Computed values

* Sr4Zn3F14 [P-62m], O substituting for F (site 4 of 4), 1 in 28: DFT (r2SCAN) lattice constant a 6.746 Å, lattice constant c 7.118 Å, mean distance from the doped site to its 3 nearest neighbours 1.910 Å, change in volume per atom -0.482 %